DFT results

compound; space group; theory; result
monoclinic GaICl₄; C2/c; r²SCAN+D4; "field gradient Vzz at I 200.09 10²¹ V/m²; asymmetry η of the gradient at I 0.05; frequency of ¹²⁷I's highest NQR line 998.1 MHz"
rhombohedral NaBiF₆; R3̄; r2SCAN; "density 4.58 g/cm³; energy above competing phases -79 meV/atom; cohesive energy 3.42 eV/atom"
monoclinic KNaBi₂; P2₁/c; r²SCAN+rVV10; computed band gap 0.20 eV
orthorhombic Ba₂CuInH₄; Amm2; r2SCAN; net magnetic moment 0.00 μB per atom
2D layered perovskite Cs₃Sb₂I₉; -; HSE06; computed least direct gap 1.86 eV
YSc5Pd4; P4/mmm; a learned potential, on a structure that the potential relaxed and DFT didn't; "volume by a learned potential, on a structure that it relaxed and DFT didn't 19.66 Å³ per atom; formation energy by a learned potential, on a structure that it relaxed and DFT didn't -0.730 eV per atom; energy above rivals by a learned potential, on a structure that it relaxed and DFT didn't 57 meV per atom"
tetragonal SrMg₂Ga₂; I4/mmm; r2SCAN; "logarithmic mean energy of the phonons that couple in r2SCAN 14.4 meV; product of λ and the phonons' mean square energy in r2SCAN 108 meV²"
rhombohedral TlBaBr₃; R3̄; the Bethe-Salpeter equation (on r²SCAN's bands); "total oscillator strength of the first bright exciton 0.73 per nm³; height of the lowest singlet exciton above the lowest triplet 386.9 meV; best-polarised oscillator strength of the first bright exciton 2.2 per nm³; binding energy of the lowest singlet exciton by the Bethe-Salpeter equation 0.806 eV; height of the first bright exciton above the lowest singlet 239 meV"